Calculated properties

With r2SCAN, we obtain for lanthanum nickel aluminum germanide (LaNiAl4Ge2) (R-3m, rhombohedral) an occupation n_3p per Al atom of 2.0, an occupied Al 3p band centre relative to EF of -3.71 eV, an occupation n_4s per Ge atom of 1.3, an occupied Ge 4s band centre relative to EF of -8.58 eV, an occupation n_4p per Ge atom of 3.1 and an occupied Ge 4p band centre relative to EF of -2.63 eV. Calculations on β-hafnium(IV) fluoride with r2SCAN yield a formation enthalpy of -4.07 eV per atom. Experimentally, it has a formation enthalpy of -461.4 kcal/mol (monoclinic, 298 K).